According to r2SCAN, an O atom (bonded to 1 Ga and 3 Zn; 2.98 Å from the defect) at an O vacancy (charge 0; the missing O was bonded to 1 In, 1 Ga and 1 Zn; nearest metals In at 1.5 Å, Zn at 1.7 Å, Ga at 2.7 Å, Zn at 2.9 Å and Zn at 3.5 Å) in low-density amorphous InGaZnO4 (4.75 g/cm³) (remark: not checked against measurements; a learned potential made the glass; includes a lasting rearrangement of the glass; with the core hole its sign may differ) has an initial-state O 1s binding-energy shift (relative to its element's mean in the defect-free film) of -0.21 eV and an initial-state O 1s binding-energy shift (relative to the same atom without the defect) of -0.08 eV.